When a RhScTe(20-21) slab [P6_3mc, no. 186] is calculated with DFT (r2SCAN), the γ_surf is 1.0 J/m^2. We ran r²SCAN+D4 on Ta2Sc3S10 [C2/m, no. 12] and found that its crystal density is 4.19 g/cc and its E_compound − E_competing phases is 63 meV per atom. When an InPSe2S2(-111) slab [P1, no. 1] is calculated with r²SCAN+rVV10 (remark: from the mean of two faces 0.8 eV apart; about 0.4 eV more on a face of like energy), the E_vac − E_VBM (semilocal DFT) is 6.31 eV and the χ (semilocal DFT) is 4.11 eV. When Ta8As3Se [P4mm, no. 99] is calculated with r²SCAN+rVV10, the shear modulus is 85 GPa and the Young's modulus (Y) is 202 GPa. We ran hybrid DFT (HSE06) on KSbO3 (potassium metaantimonate) [R-3, no. 148] and found that its calculated band gap is 4.7 eV. When a Zr2LaN4(110) slab [Pnma, no. 62] is calculated with DFT (r2SCAN), the IP is 3.1 eV. When a MoAgO3(210) slab [Pm-3m, no. 221] is calculated with DFT (r2SCAN), the γ_surf is 1.0 J/m^2. We ran r²SCAN+rVV10 on RhMgSb [Pnma, no. 62] and found that its formation energy from the elements is -0.5 eV per atom. When ordered In0.5Ga0.5S [R3m, no. 160] is calculated with hybrid DFT (HSE06), the cell volume per atom is 27 Å³ per atom. When the (112) surface of PrNi2As2 [P4/nmm] (no spin) is calculated with DFT (r2SCAN), the work function φ is 4.0 eV. When Na3ScF6 [Ia-3] (face: (1 1 1)) is calculated with r²SCAN+rVV10, the (111) surface energy (lowest-energy termination) is 0.54 J/m^2. When Al8Ba2S13 [Pm, no. 6] is calculated with DFT (r2SCAN), the cell volume per atom is 23 Å³ per atom.